## AlAuLa in No. 189, lattice fixed to that of LaNiAl
PBEsol results
remark: doubtful
DOS near E_F (about ±0.2 eV): 0.351 states/eV per atom

## Ag4ScY in No. 12
LDA results
formation energy per atom: -0.36 eV/atom